crystal	symmetry	functional	remark	average electron effective mass [m_0]
triclinic AgGaCl<sub>3</sub>Br	P1	HISS	-	0.49
orthorhombic Pb<sub>3</sub>S<sub>2</sub>Se	Immm	OFR2	doubtful	0.15
orthorhombic ordered Ga<sub>0.8</sub>Al<sub>0.2</sub>As	Imm2	HLE17	-	0.06
cubic KBaAs	F-43m	DFT (PBEsol)	-	0.23
tetragonal Zr<sub>2</sub>Pt<sub>2</sub>AlSb	I-42d	r2SCAN+rVV10	doubtful	0.89
In2Al2GaP4As	Imm2	MVS	doubtful	0.38
orthorhombic RbCN	Pmmn	r2SCAN meta-GGA	-	1.18
CsSrIrH6	F-43m	HSE06 hybrid DFT	-	0.90
LuGaSe2	Pm	r2SCAN meta-GGA	-	0.21
SrMgPO4F	C2/c	DFT-LDA	-	0.46
orthorhombic LiInSi<sub>2</sub>O<sub>6</sub>	C222	r2SCAN meta-GGA	-	0.58
HgPbS2	P-4m2	GLLB-SC	-	0.31
tetragonal Al<sub>2</sub>SnTe	I-42d	PBEsol+D3	-	0.34
CuNO3	R-3c	DFT (PBEsol)	-	1.39
rhombohedral K<sub>2</sub>Rb<sub>2</sub>SeTe	R3m	r2SCAN+D3(BJ)	-	0.33
rhombohedral LuAlCO	R-3m	r2SCAN meta-GGA	-	0.37
orthorhombic B<sub>4</sub>P<sub>2</sub>AsSb	Amm2	SCAN+rVV10	doubtful	0.39
rhombohedral NaHSe	R-3m	mTASK	-	0.86
monoclinic YScIn<sub>2</sub>N<sub>4</sub>	P2/m	mBJ	-	0.49
orthorhombic KLi<sub>2</sub>Bi	Pmmn	r2SCAN meta-GGA	-	0.17
tetragonal Cu<sub>2</sub>TlAlS<sub>4</sub>	I-4	HSE06 hybrid DFT	-	0.20
monoclinic Zn<sub>2</sub>Cd<sub>2</sub>STe<sub>3</sub>	C2	PBEsol+D3	-	0.09
tetragonal KMg<sub>4</sub>P<sub>3</sub>	P4/mmm	AM05	-	0.38
triclinic Sr<sub>2</sub>In<sub>2</sub>Al<sub>2</sub>Te<sub>5</sub>Se<sub>3</sub>	P1	DFT (PBEsol)	-	0.22
TaMnFeSn	F-43m	HSE06 hybrid DFT	-	0.34
rhombohedral ordered Mg<sub>0.75</sub>Hg<sub>0.25</sub>Se	R-3m	BEEF-vdW	doubtful: the gap is so narrow that the bands may be inverted	0.28
monoclinic GaAl<sub>3</sub>InBAs<sub>6</sub>	Cm	r2SCAN+D3(BJ)	-	0.15
trigonal CaAg<sub>2</sub>Se<sub>2</sub>	P-3m1	DFT-LDA	-	0.08
rhombohedral CdIn<sub>2</sub>HfO<sub>6</sub>	R3	DFT (PBEsol)	-	0.26
hexagonal In<sub>2</sub>GaAlO<sub>6</sub>	P-6m2	TASK	-	0.30
rhombohedral Ca<sub>3</sub>W<sub>2</sub>O<sub>9</sub>	R-3m	SOGGA	-	0.61
tetragonal SrInAlTe<sub>4</sub>	P4/nbm	r2SCAN meta-GGA	-	0.24